Computed values

## fluorinated monoclinic HfO2(-111), with 18.3 F per nm², top Hf atom (originally bonded to 6 F; already out on the surface, 6.3 Å from its lattice site) carrying 1 NMe2 (the surface has 1 F fewer), in a rebuilt form of the surface, 1.31 nm² cell
r2SCAN+rVV10 results
remark: includes a rearrangement of the surface; the surface has many rebuilt forms, and lower ones may exist; the surface is metastable, as it has a lower form
Bader charge of the Hf atom: 2.71 e
total Bader charge of the ligands: -0.44 e
outward displacement of the Hf atom: -0.47 Å
length of the Hf atom's shortest bond to the surface: 2.08 Å
number of the Hf atom's remaining bonds to the surface: 4